Simulation summary

With r2SCAN+rVV10, we obtain for trigonal Fr₃P₂Cl₉ [P3̄m1] a density-of-states mass of conduction electrons of 2.2 m_e, an effective DOS Nc (T = 300 K) of 8.1e+19 cm^-3, a gap to the next-higher conduction band of 0.08 eV, an effective mass of holes of 1.0 m_e, a hole density-of-states effective mass of 1.1 m_e and a Nv at 300 K of 2.7e+19 cm^-3.

Calculations on Rb2Pd3ZrS6 [Fmmm] with DFT-r2SCAN yield an effective mass of electrons of 0.89 m_e.